Simulation summary

Crystal; Symmetry; Case; Functional; Remark; Result
α-quartz silicon(IV) oxide; P3_221; (Ge_Si–H_i) defect complex, charge 0, spin 1/2, about C1 symmetry, nucleus: O with 1 Si at 1.60 Å and 1 Ge at 1.74 Å, 1.74 Å from the atom with the most spin; r²SCAN on HSE06 geometries; "this charge is never the stable one; in a test radical the isotropic part was over 25% off the all-electron value"; "isotropic ¹⁷O hyperfine coupling a -89.2 MHz; axial ¹⁷O hyperfine coupling b (A∥ = a + 2b) -16.0 MHz"
baddeleyite-type hafnium(IV) oxide; -; (C_O–Si_Hf) defect complex, charge +3, spin 1/2, on the O site with 3 Hf at a mean 2.08 Å, about C1 symmetry, nucleus: O with 1 C at 1.38 Å and 2 Hf at 2.12 to 2.19 Å, 1.38 Å from the atom with the most spin; r²SCAN on HSE06 geometries; in a test radical the isotropic part was over 25% off the all-electron value; "isotropic ¹⁷O hyperfine coupling a -23.0 MHz; axial ¹⁷O hyperfine coupling b (A∥ = a + 2b) -13.5 MHz"
alpha-aluminum(III) oxide; -; (C_O–V_O) defect complex, charge +1, spin 1/2, about C1 symmetry, nucleus: O with 4 Al at 1.81 to 2.06 Å, 2.55 Å from the atom with the most spin; PBEsol on HSE06 geometries; -; "isotropic ¹⁷O hyperfine coupling a -14.6 MHz; axial ¹⁷O hyperfine coupling b (A∥ = a + 2b) -4.83 MHz; quadrupole coupling eQVzz/h of ¹⁷O 2.30 MHz; net spin on the atom (in its Voronoi cell) 0.028 electrons"